Simulation summary

With DFT-r2SCAN, we obtain for Zr9Mo4B [P63/mmc] an average interband dielectric loss factor ε″ over the 800–2500 nm band of 54.
Calculations on Ba2SbO4 [I4/mmm] with DFT-r2SCAN yield a shear modulus G of 50.3 GPa, a Young's modulus of 130 GPa, a Poisson's ratio σ of 0.29, a volumetric mass density of 6.34 g/cm³, a hydrostatic bulk modulus of 105 GPa and an elastic anisotropy (universal index) of 0.12.
With DFT-HSE06, we obtain for Sc2Cr2O7 [C2/m] a computed smallest valence-to-conduction band separation at the same k-point of 3.46 eV.
Calculations on YGaF6 [C2/m] with r2SCAN+rVV10 yield a principal EFG component Vzz at the Y site of 13.0 ×10²¹ V/m², an Y quadrupolar asymmetry parameter ηQ of 0.58, a principal EFG component Vzz at the Ga site of 2.99 ×10²¹ V/m², a Ga quadrupolar asymmetry parameter ηQ of 0.19, an abs(CQ) for Ga of 12.4 MHz and a highest NQR transition frequency for Ga of 6.21 MHz.
With DFT-r2SCAN, we obtain for Ni9NdSi2 [I4_1/amd] a ⟨q_Bader⟩(Nd) of 1.63 e, a ⟨q_Bader⟩(Ni) of -0.28 e and a ⟨q_Bader⟩(Si) of 0.42 e.
With r2SCAN+rVV10, we obtain for UHg2Rb2I6 [C2/m] a ΔE_hull of 114 meV atom⁻¹, a cohesive energy of 2.67 eV atom⁻¹, a volumetric mass density of 5.27 g/cm³ and a DFT+SOC formation energy of -1.017 eV atom⁻¹.
Calculations on GaAuS2 [I-42d] with DFT-HSE06 yield a computed smallest valence-to-conduction band separation at the same k-point of 1.01 eV, a computed Eg^SOC of 0.89 eV and a computed spin-orbit-corrected direct band-gap energy of 0.89 eV.
With DFT-r2SCAN, we obtain for Cs4PoO5 [I4] a ⟨q_Bader⟩(Cs) of 0.84 e, a ⟨q_Bader⟩(Po) of 2.75 e and a ⟨q_Bader⟩(O) of -1.22 e.
Calculations on MoTi4 [I4/m] with DFT-r2SCAN yield an abs(CQ) for Mo of 1.70 MHz and a highest NQR transition frequency for Mo of 0.491 MHz.
With DFT-HSE06, we obtain for Sr2CaIn2As4 [C2/m] a computed smallest valence-to-conduction band separation at the same k-point of 0.93 eV and a computed Eg^SOC of 0.73 eV.
Calculations on SnAgF5 [C2/c] with DFT-r2SCAN yield a n(F 2p) per atom summed over filled states of 5.6 and a F 2p-band center vs. VBM (occupied states) of -4.30 eV.
Calculations on Bi2Ca2Ba2Se [I4/mmm] with r2SCAN+rVV10 yield an electron DOS mass mde of 0.34 m_0, a conduction band effective density of states Nc at 300 K of 5e+18 cm⁻³, an energy difference between the first and second conduction bands of 0.58 eV, a hole mass of 0.50 m_0, a hole DOS effective mass of 1.4 m_0 and an effective density of states for holes at T = 300 K of 4.2e+19 cm⁻³.
With DFT-r2SCAN, we obtain for LaIrGa2 [P21/m] a D(EF) with spin-orbit interaction of 0.53 per eV per atom.
With DFT-r2SCAN, we obtain for ScCa2Se3 [Fddd] a n(Sc 3d) per atom summed over filled states of 1.8, an occupied Sc 3d band center relative to the Fermi level of -3.29 eV, a n(Se 4p) per atom summed over filled states of 5.2 and an occupied Se 4p band center relative to the Fermi level of -4.59 eV.
With r2SCAN shifted to the HSE06 gap, we obtain for PuBiK2O6 [Fm-3m] an α_dir(589 nm) of 0.00 per μm and an ideal solar conversion efficiency of a 0.5 micron thick PV cell without phonon-assisted absorption of 15.4 %.
Calculations on Y2Ni4InSn3 [P-4m2] with DFT-r2SCAN yield a principal EFG component Vzz at the Y site of 1.89 ×10²¹ V/m², an Y quadrupolar asymmetry parameter ηQ of 0.51, a principal EFG component Vzz at the In site of -5.96 ×10²¹ V/m², an In quadrupolar asymmetry parameter ηQ of 0.00, an abs(CQ) for In of 111 MHz and a highest NQR transition frequency for In of 18.6 MHz.